Calculated properties

Calculations on N on O's site next to a vacancy of Al in θ-Al2O3 in C2/m (charge -3, spin 1/2, on the Al site with 4 O at a mean 1.77 Å and the O site with 3 Al at a mean 1.83 Å, about Cs symmetry, nucleus: Al with 4 O at 1.75 to 1.78 Å, 4.25 Å from the atom with the most spin) with HSE yield a ²⁷Al nuclear quadrupole coupling constant (NQCC) of 5.12 MHz, an asymmetry of the EFG tensor of 0.27, a local spin population from Voronoi analysis of 0.002 electrons, a Ns↑ − Ns↓ in the atom's PAW sphere of 0.001 electrons and a p-orbital spin population in the atom's PAW sphere of 0.001 electrons.
Calculations on V_{Al}–Sc_{Al} in 2H-aluminum nitride (charge -1, spin 1, about Cs symmetry, nucleus: Al with 4 N at 1.87 to 1.89 Å, 1.89 Å from the atom with the most spin, mean of 2 alike) with HSE yield a ²⁷Al nuclear quadrupole coupling constant (NQCC) of 3.71 MHz, an asymmetry of the EFG tensor of 0.80, a local spin population from Voronoi analysis of 0.004 electrons, a Ns↑ − Ns↓ in the atom's PAW sphere of -0.003 electrons, a p-orbital spin population in the atom's PAW sphere of -0.004 electrons and an atomic d spin population ρd (PAW sphere) of 0.005 electrons.